Calculated properties

1. In3PdIr2Mg3, (10-10) film, about 13 Å thick, orientation given in the ordered crystal's axes, with aluminum in place of the outermost indium: GGA-PBEsol ⟨dNN⟩ 2.619 Å, thickness between the outermost atoms 11.74 Å, shortest interatomic distance between a substituted site and the remainder of the film 2.384 Å
2. Li2O in P42/mnm, (0 0 1) surface plane, 13.8 Å thick film: HSE ⟨dNN⟩ 1.844 Å, separation of the film's two opposite outermost atomic planes 12.05 Å, min. internuclear distance 1.742 Å
3. W3GeSi5 in I4mm, (1 1 0) surface plane, 4.6 Å thick film: r²SCAN ⟨dNN⟩ 2.527 Å, separation of the film's two opposite outermost atomic planes 3.005 Å, min. internuclear distance 2.503 Å
4. Sn6PtSr2 in P-3m1, (0001) surface plane, 18.0 Å thick film: r²SCAN ⟨dNN⟩ 2.909 Å, separation of the film's two opposite outermost atomic planes 16.23 Å, min. internuclear distance 2.648 Å
5. InPdBa in P213, (1 1 0) surface plane, 10.1 Å thick film: r²SCAN ⟨dNN⟩ 2.807 Å, separation of the film's two opposite outermost atomic planes 8.880 Å, min. internuclear distance 2.602 Å
6. ZnGeN2 in I-42d, (1 1 0) surface plane, 9.6 Å thick film: HSE ⟨dNN⟩ 1.859 Å, separation of the film's two opposite outermost atomic planes 8.464 Å, min. internuclear distance 1.736 Å
7. Al2Ga3N2P3 in I-4m2, (1 0 0) surface plane, 3.6 Å thick film: r²SCAN ⟨dNN⟩ 2.021 Å, separation of the film's two opposite outermost atomic planes 7.518 Å, min. internuclear distance 1.799 Å
8. Al4CuNi2 in R-3m, (10-11) surface plane, 10.4 Å thick film: r²SCAN ⟨dNN⟩ 2.397 Å, separation of the film's two opposite outermost atomic planes 9.535 Å, min. internuclear distance 2.291 Å
9. GaZn2Ir3 in Cmmm, (0 1 0) surface plane, 6.4 Å thick film: r²SCAN ⟨dNN⟩ 2.570 Å, separation of the film's two opposite outermost atomic planes 4.491 Å, min. internuclear distance 2.527 Å
10. Sn2BaTe3 in Pmc21, (1 1 0) surface plane, 12.3 Å thick film: HSE ⟨dNN⟩ 3.002 Å, separation of the film's two opposite outermost atomic planes 11.70 Å, min. internuclear distance 2.838 Å
11. K2NaSbO4 in I-4, (100) surface, 15.3 Å film: GGA-PBEsol ⟨dNN⟩ 2.129 Å, separation of the film's two opposite outermost atomic planes 13.87 Å, min. internuclear distance 1.876 Å
12. Sc3ZnAl2 in P4/mmm, (110) surface, 4.6 Å film: r²SCAN ⟨dNN⟩ 2.855 Å, separation of the film's two opposite outermost atomic planes 3.227 Å, min. internuclear distance 2.809 Å
13. In3AgRh2La3 in P-62m, (10-10) surface plane, 13.1 Å thick film: r²SCAN ⟨dNN⟩ 2.868 Å, separation of the film's two opposite outermost atomic planes 11.98 Å, min. internuclear distance 2.727 Å
14. Ni4Co4Fe in I4/mmm, (0 0 1) surface plane, 3.5 Å thick film: r²SCAN ⟨dNN⟩ 2.406 Å, separation of the film's two opposite outermost atomic planes 1.812 Å, min. internuclear distance 2.396 Å
15. FeAs4 in C2/m, (0 0 1) surface plane, 4.6 Å thick film: GGA-PBEsol ⟨dNN⟩ 2.306 Å, separation of the film's two opposite outermost atomic planes 3.199 Å, min. internuclear distance 2.297 Å
16. Al4Co5W in P4/mmm, (1 1 0) surface plane, 3.9 Å thick film: r²SCAN ⟨dNN⟩ 2.454 Å, separation of the film's two opposite outermost atomic planes 2.385 Å, min. internuclear distance 2.396 Å